At the GGA-PBE level, MnHgS2 (P-4m2) (remark: not the ground state) shows a heat of formation of -0.3 eV per atom. According to PET-OMAD-S (machine-learned potential), rhombohedral InCdAlO4 (#160) (at 7.5 GPa) has a volume per atom of 12 A^3/atom. According to CHGNet 0.3.0 (machine-learned potential), δ2-molybdenum mononitride (-2.25% biaxial strain in the (11-20) plane, other dimensions held) has a ΔE vs. the undeformed cell of 25.92 meV atom⁻¹ and a direction-averaged in-plane stress σ_ip (positive for tension) of -18.52 GPa. According to GGA-PBEsol, rutile germanium dioxide (+1.12% shear strain between [110] and [001]) has a ΔE vs. the undeformed cell of 0.513 meV atom⁻¹ and a τ of 1.588 GPa.